Calculated properties

Formula & Symmetry & Theory & Result \\
\hline
Y3Ga2Sn3 & Cmcm & DFT-r2SCAN & bare plasma frequency ω$_{pl}$ 3.31 eV; Fermi-surface rms average of v$_F$ 5.90 ×10⁵ m/s; resistivity–mean free path product (ρλ) 27.1 ×10⁻¹⁶ Ω m²; ħω_p,min 3.17 eV; maximum Drude plasma frequency 3.43 eV; product of resistivity and electron mean free path along the most favourable axis 25.8 ×10⁻¹⁶ Ω m² \\
CaCuTi(PO$_4$)$_3$ & R3c, No. 161 & DFT-r2SCAN & avg. Bader charge (Ca) 1.69 e; avg. Bader charge (Cu) 1.64 e; avg. Bader charge (Ti) 2.46 e; avg. Bader charge (P) 3.90 e; avg. Bader charge (O) -1.46 e \\